{"formula": "partially F-substituted Ge(100)-(2×1):Cl (one Cl per dimer atom, 4.7 Cl nm⁻² exchanged for F)", "case": "1.28 nm² surface cell", "xc": "RPBE//r2SCAN+rVV10", "remark": "r2SCAN+rVV10 missed its lab check on level shifts", "vacuum level shift relative to the unmodified surface, referenced to the electrostatic potential deep in the slab [eV]": 0.51}
{"formula": "initially bare GaN(10-10), after replacing 2 N by 3 O at 1.0 places per nm²", "case": "0.99 nm² surface cell", "xc": "RPBE//r2SCAN+rVV10", "vacuum level shift relative to the unmodified surface, referenced to the electrostatic potential deep in the slab [eV]": 0.48}